According to LAK, the neutral Se vacancy (site 3 of 5) in Sn₃Pb₅Se₈ (#10) (32 atoms per supercell) has a theoretical gap between filled and empty levels of 0.000 eV.
At the PBEsol level, an O-on-N substitution in B1 scandium(III) nitride (with 3.7% oxygen) shows a theoretical gap between filled and empty levels of 0.000 eV.
At the HSE06@PBE level, neutral interstitial Nb in stibiocolumbite (SbNbO₄) (48 atoms per supercell) shows a theoretical gap between filled and empty levels of 1.091 eV, a net spin moment of the cell of 1 μB and a largest spin moment on one atom of 0.439 μB.
According to HSE06, Fe substituting for Sn in cubic BaSnO3 (Pm-3m) (25% Fe) has a theoretical gap between filled and empty levels of 0.000 eV, a net spin moment of the cell of 4 μB and a largest spin moment on one atom of 3.843 μB.
According to r2SCAN+D3(BJ), a Ga-on-Sn substitution (site 2 of 2) in Sn₂TiS₃Se₃ (#156) (sublattice concentration 1/8) (remark: doubtful: the moment doesn't fit the electron count, so bands are partly filled on this k-mesh) has a theoretical gap between filled and empty levels of 0.000 eV.
According to MS2, the neutral Zr vacancy in Zr₂GeSiS₂ (#115) (24 atoms per supercell) has a theoretical gap between filled and empty levels of 0.000 eV.
According to HSE06, an Ag-on-Cd substitution (site 1 of 2) in ZnCdMgO₃ (#8) (with 25% silver) has a theoretical gap between filled and empty levels of 1.072 eV, a net spin moment of the cell of 1 μB and a largest spin moment on one atom of 0.381 μB.
At the HSE06@PBE level, a N-on-O substitution (site 3 of 3) in Ta₂O₅ (ditantalum pentoxide) (#65) (with 10% nitrogen) shows a theoretical gap between filled and empty levels of 2.416 eV, a net spin moment of the cell of 1 μB and a largest spin moment on one atom of 0.245 μB.
According to vdW-DF-C09, a Sc-on-W substitution (next to 6 Se) in WSeTe (#187) (sublattice concentration 1/8) has a theoretical gap between filled and empty levels of 0.000 eV.
According to PBE0, a Bi-on-Sn substitution in SnSiC₂ (#186) (with 25% bismuth) has a theoretical gap between filled and empty levels of 1.589 eV, a net spin moment of the cell of 1 μB and a largest spin moment on one atom of 0.402 μB.
According to PBEsol, a Se-on-P substitution in NbP (niobium monophosphide) (#109) (with 5.56% selenium) has a theoretical gap between filled and empty levels of 0.000 eV.
At the PBEsol level, SnSiGe₂ (#156) shows a theoretical gap between filled and empty levels of 0.063 eV.
At the PBE level, a neutral B vacancy in Ga2BAs3 (P3m1) (24-atom cell) shows a theoretical gap between filled and empty levels of 0.000 eV.
According to PBE, Al substituting for Si (site 3 of 11) in GeSi11 (P3m1) (1 in 44) has a theoretical gap between filled and empty levels of 0.000 eV.
According to r²SCAN, a neutral Cu interstitial in SnGe₄Si (#156) (54 atoms per supercell) has a theoretical gap between filled and empty levels of 0.000 eV.
According to LDA, In substituting for Pb in galena (PbS) (Fm-3m) (25% In) has a theoretical gap between filled and empty levels of 0.000 eV.
At the PBE level, a Si-on-P substitution in AlInPSb (#156) (with 25% silicon) shows a theoretical gap between filled and empty levels of 0.000 eV and a theoretical widest gap near the Fermi level of 0.220 eV.
At the LDA level, gamma-InSe (R3m) shows a theoretical gap between filled and empty levels of 0.096 eV.
At the LDA level, a Cd-on-Ga substitution in GaIn₃N₄ (#6) (sublattice concentration 1/4) shows a theoretical gap between filled and empty levels of 0.000 eV.
According to SCAN, the neutral Ge vacancy (site 5 of 6) in Ge₅Si (#146) (24 atoms per supercell) has a theoretical gap between filled and empty levels of 0.000 eV.
According to PBEsol, a Ge-on-As substitution (site 1 of 3) in Al₃In₂As₅ (#44) (with 20% germanium) has a theoretical gap between filled and empty levels of 0.000 eV.
At the PBE+D3(BJ) level, a P-on-S substitution (site 5 of 5) in Sn₄S₅Se₃ (#1) (sublattice concentration 1/10) shows a theoretical gap between filled and empty levels of 0.000 eV.
At the PBEsol level, the neutral Sn vacancy in SnSi₃Ge₄ (#8) (32 atoms per supercell) shows a theoretical gap between filled and empty levels of 0.000 eV.
According to PBE, a Te-on-Sb substitution in In₂PSb (#156) (sublattice concentration 1/9) has a theoretical gap between filled and empty levels of 0.000 eV.
According to r²SCAN, a neutral As-on-Ge antisite in chalcopyrite CdGeAs2 (I-42d) (32-atom cell) has a theoretical gap between filled and empty levels of 0.000 eV.
At the AM05 level, As substituting for Ge (next to 4 Si) in Ge2Si (F222) (under -1% of biaxial strain in the (110) plane ({100} on the underlying cubic axes), 25% As) shows a theoretical gap between filled and empty levels of 0.000 eV.
At the PBE level, the neutral Al vacancy in AlIn₂N₃ (#36) (24 atoms per supercell) (remark: doubtful: the moment doesn't fit the electron count, so bands are partly filled on this k-mesh) shows a theoretical gap between filled and empty levels of 0.000 eV.
At the r²SCAN level, PbSiC₂ (#156) shows a theoretical gap between filled and empty levels of 0.153 eV.
At the revPBE level, a Sc-on-W substitution (next to 6 Se) in Mo₂W₂S₃Se₅ (#156) (sublattice concentration 1/6) shows a theoretical gap between filled and empty levels of 0.000 eV.
According to HSE06@PBE, a N-on-O substitution (3-fold site) in HT-clinoenstatite magnesium metasilicate (with 4.17% nitrogen) has a theoretical gap between filled and empty levels of 3.131 eV, a net spin moment of the cell of 1 μB and a largest spin moment on one atom of 0.284 μB.
At the GFN1-xTB (tight binding) level, the neutral Si vacancy (site 7 of 9) in GeSi₉ (#160) (40 atoms per supercell) shows a theoretical gap between filled and empty levels of 0.000 eV.
At the PBEsol level, a neutral Ga-on-As antisite in GaAlAsSb (R3m) (28-atom cell) shows a theoretical gap between filled and empty levels of 0.000 eV.